transition-state theory on rev-vdW-DF2 gives an isolated Ta adatom on monolayer-H-covered diamond(111), one H bonded to each top C atom (remark: the same calculation in r2SCAN+rVV10 missed its lab check on barriers; the prefactor is assumed, and may be tenfold off; only a scale, as the barrier is under 3 kT) an adatom hop rate per path along the easy diffusion direction at 25 °C of 2.2e+12 s⁻¹, an adatom hop rate per path along the easy diffusion direction at 100 °C of 3.4e+12 s⁻¹, an adatom hop rate per path along the easy diffusion direction at 250 °C of 6e+12 s⁻¹ and an adatom hop rate per path along the easy diffusion direction at 400 °C of 8.8e+12 s⁻¹.
transition-state theory on RPBE with PBEsol's prefactor gives a single cobalt adatom on Cu(111) whose surface layer is a quarter Cr (remark: not checked against measurements; functionals disagree on its spin; the added element's arrangement is assumed) an adatom hop rate per path along the easy diffusion direction at 25 °C of 2.1e+09 s⁻¹, an adatom hop rate per path along the easy diffusion direction at 100 °C of 7.7e+09 s⁻¹ and an adatom hop rate per path along the easy diffusion direction at 250 °C of 3.3e+10 s⁻¹.